First-principles data

formula	system	method	remark	site-averaged In 3d CLS in 4-fold oxygen coordination (7 sites, site BE minus mean In BE in the defect-free film) [eV]	site-averaged In 3d CLS in 5-fold oxygen coordination (6 sites, site BE minus mean In BE in the defect-free film) [eV]	Zn 2p core-level shift (CLS) averaged over 8 Zn sites and referenced to the mean Zn binding energy in the defect-free film [eV]	min. ΔBE(Zn 2p) (8 Zn sites, vs. mean Zn BE of the defect-free film) [eV]	Eb(Zn 2p, highest of 8 Zn sites) − Eb(Zn 2p, defect-free film mean) [eV]
low-density amorphous structure of InGaZnO4 at 5.53 grams per cubic centimetre	metal atom (of those within 4 Å) whose 1s level changes most at an O vacancy (charge +2)	r2SCAN ΔSCF	not checked against measurements; a learned potential made the glass; without the cell's charged background, about 0.2 eV higher per unit of positive charge; some sites include a lasting rearrangement of the glass	0.67	0.36	0.84	0.59	1.13